MACE-MPA-0 (machine-learned potential) run on TiV2Mn (Immm), (100) face, thickness t = 8.8 Å finished: γ_surf = 2.51 J/m2
BEEF-vdW run on La3PdGe3 (Imm2), (100) face, thickness t = 10.6 Å finished: workfunction = 3.21 eV
DFT (r2SCAN) run on ScPd2AgGa2 (P-3m1), neutral Pd vacancy (V_{Pd}), 36-site supercell, all Δμ = 0 relative to the elemental phases finished: formation energy E_f = 1.73 eV
r2SCAN+SOC run on Sc8C3Se3O (R-3m), substitutional N impurity at the C site (N_{C}), on 1 of 6 sublattice sites (remark: doubtful: it includes the strain energy of another functional's geometry) finished: ΔE_sub = -1.98 eV
DFT (PBEsol) run on CaCuBi (P-62m) finished: min. optical phonon freq. at Γ (imag. as negative) = 43.60 cm^-1
DFT (r2SCAN) run on Ca2Pd4InSn (P-3m1), (10-10) face, thickness t = 11.8 Å finished: DOS near EF (about ±0.2 eV) = 0.496 states/eV per atom
r2SCAN+D3(BJ) run on H2VO3 (C2/c), substitutional Ta impurity at the vanadium site (Ta_{V}), 12.5% Ta-doped finished: total spin magnetic moment of the cell = 8 Bohr magnetons, max. atomic spin moment ms = 1.044 Bohr magnetons
r2SCAN+rVV10 run on MnPt3O8, 2D sheet finished: max. atomic spin moment ms = 2.768 Bohr magnetons
DFT (r2SCAN) run on LuAlSi (Cmcm), neutral Al vacancy (V_{Al}), 36-site supercell, all Δμ = 0 relative to the elemental phases finished: formation energy E_f = 1.69 eV
HISS run on PbCdZn2Se4 (I-4), (100) face, thickness t = 9.2 Å finished: EA = 3.26 eV
hybrid DFT (HSE06) run on InBi (Pmmn), (010) face, thickness t = 14.1 Å finished: workfunction = 3.94 eV
DFT (r2SCAN) run on VWRh6 (P-6m2), substitutional Ti impurity at the vanadium site (Ti_{V}), on 1 of 6 sublattice sites finished: a = 5.429 Å, unit-cell parameter c = 4.320 Å, mean distance between the dopant and its 12 nearest neighbours = 2.711 Å, relative change in volume per atom = 0.284 %
PET-OMat-S (machine-learned potential) run on Co5Ag3 (P3m1) finished: Hill shear modulus = 46.00 GPa, Young's modulus E in the Hill approximation = 124.1 GPa, elastic tensor component C11 = 229.9 GPa, elastic tensor component C12 = 127.3 GPa, elastic tensor component C13 = 78.91 GPa, elastic tensor component C33 = 214.7 GPa
BEEF-vdW run on Pb5SnTe6 (C2/m), (010) surface, 6.8 Å film finished: workfunction = 4.38 eV
PET-OMat-S (machine-learned potential) run on Mn2Co4Ga2C (I4/mmm) finished: Hill shear modulus = 78.23 GPa, Young's modulus E in the Hill approximation = 203.3 GPa, elastic tensor component C11 = 270.6 GPa, elastic tensor component C12 = 71.83 GPa, elastic tensor component C13 = 148.7 GPa, elastic tensor component C33 = 255.5 GPa
DFT (PBEsol) run on LaSnSe (I4/mmm) finished: volume = 27.4 A^3/atom